The reaction Si-H* + MoOCl4 → Si-(MoOCl4·H)* on α-cristobalite SiO2(101) with 4.9 Si-H per nm² (1.63 nm² cell, gas at 10 Pa) was studied in transition-state theory on HSE06-D3(BJ)//r2SCAN+rVV10 (remark: r2SCAN+rVV10 missed its lab check on sticking probabilities; the product can fall back, so it assumes a further step that takes 1 s; with estimated vibrations), where its log10 of the net rate per site in s⁻¹ at 150 °C, ignoring competing reactions equals -10.5, its log10 of the net rate per site in s⁻¹ at 250 °C, ignoring competing reactions equals -8.6, its log10 of the net rate per site in s⁻¹ at 350 °C, ignoring competing reactions equals -7.7 and its log10 of the net rate per site in s⁻¹ at 450 °C, ignoring competing reactions equals -8.3.